First-principles data

SrBeAsF (P4/nmm)
functional: HSE06 hybrid DFT
calculated energy gap: 1.80 eV

NiPtAs4 (#14)
functional: HSE06 hybrid DFT
calculated energy gap: 0.00 eV

C13H14BrNO (P-1)
functional: HSE06 hybrid DFT
calculated energy gap: 3.55 eV

KPu3Cl8 (#221)
functional: HSE06 hybrid DFT
calculated energy gap: 0.00 eV

Rb2DyYS4 (#10)
functional: HSE06 hybrid DFT
remark: 4f levels left out
calculated energy gap: 3.22 eV

AgB3O5 (#33)
functional: HSE06 hybrid DFT
calculated energy gap: 4.01 eV

Tl3SeI (#194)
functional: HSE06 hybrid DFT
calculated energy gap: 1.51 eV

Ca12Al14O33 (C12A7) (#82)
functional: r2SCAN meta-GGA
calculated energy gap: 2.26 eV
lab value: Ca12Al14O33 (I-43d): band gap 7.0 eV (stoichiometric insulating C12A7, approximate)

Na4PrPu3S8 (#166)
functional: HSE06 hybrid DFT
remark: 4f levels left out
calculated energy gap: 2.31 eV

Ta3SeI7 (#186)
functional: HSE06 hybrid DFT
calculated energy gap: 1.25 eV

Ti2FePdBi2 (I-42d)
functional: HSE06 hybrid DFT
calculated energy gap: 0.00 eV

Cs2Hg2P2Se6 (#12)
functional: r2SCAN+rVV10
calculated energy gap: 0.90 eV